Calculated properties

gaseous MoCl4Br (name: bromotetrachloromolybdenum) was studied in ωB97M-V//ωB97X-D3(BJ) (remark: not checked against measurements; unsure, as CCSD(T) disagrees), where its vertical IP equals 9.46 eV. gaseous YH(OiPr)2 (name: hydridodiisopropoxoyttrium) was studied in PBE0-D3(BJ)//ωB97X-D3(BJ) (remark: not checked against measurements), where its vertical IP equals 8.40 eV, its IP_ad (cation rearranges during geometry optimization) equals 6.96 eV, its vertical electron affinity EA_v equals 0.40 eV, its adiabatic electron affinity EA_ad equals 0.65 eV and its vertical detachment energy of the anion equals 0.79 eV.